Computed values

Formula, System, Functional, Remark, Result
bare TiN(100), "reaction [CH3S]* + Mo(CO)6 → [CH3S]Mo(CO)5* + CO at a full inhibitor layer of methanethiol (bound by MeSH → CH3S* + ½ H2; 6.2 per nm²), 1.78 nm² cell", r2SCAN+rVV10, not checked against measurements, energy change of reaction from isolated reactants to adsorbed products 0.49 eV; ΔE_rxn (separated reactants → separated products) 0.50 eV
clean Ru(0001), "reaction [C5H7O2]* + HfCp2Me2 → Me* + [C5H7O2]Hf(C5H5)2Me* (HfCp2Me2 = bis(cyclopentadienyl)dimethylhafnium) at a full inhibitor layer of acetylacetone (enol) (bound by Hacac → C5H7O2* + ½ H2; 2.5 per nm²), less one molecule per cell,, 1.57 nm² slab cell, gas phase at 10 Pa", transition-state theory on rev-vdW-DF2//r2SCAN+rVV10, "not checked against measurements; from a constrained structure, not a true saddle; with estimated vibrations", log10(k/s⁻¹) from the adsorbed state at 250 °C 5.4
clean Cu(111), "reaction Ru(chd)(CO)3 → Ru(chd)(CO)2* + CO* (Ru(chd)(CO)3 = tricarbonyl(1,3-cyclohexadiene)ruthenium) at a full inhibitor layer of butanethiol (bound by BuSH → C4H9S* + ½ H2; 6.1 per nm²), 1.48 nm² slab cell, gas phase at 10 Pa", transition-state theory on rev-vdW-DF2//r2SCAN+rVV10, "not checked against measurements; a surface atom is drawn up, over an unknown barrier; from a constrained structure, not a true saddle; the final products' energy is unknown; with estimated vibrations", "log10 of the net rate per site in s⁻¹ at 150 °C, ignoring competing reactions -52.9; log10 of the net rate per site in s⁻¹ at 250 °C, ignoring competing reactions -43.1; log10 of the net rate per site in s⁻¹ at 350 °C, ignoring competing reactions -36.5"
amorphous SiO2 surface with an OH density of 4.1 nm⁻², "reaction O-H* + Hf(NMe2)4 → O-Hf(NMe2)3* + HNMe2 (Hf(NMe2)4 = tetrakis(dimethylamido)hafnium) at a full inhibitor layer of octylphosphonic acid (bound by OctPO3H2 + OH* → PC8H18O3* + H2O; 4.1 per nm²), less one molecule per cell,, 1.45 nm² supercell", r2SCAN+rVV10, not checked against measurements; an unconfirmed saddle; one patch of a glass that a learned potential made; the reference layer relaxed to a lower form; the slab has a lower form, E_TS relative to the separated reactants 0.33 eV; activation barrier from the adsorbed state 1.18 eV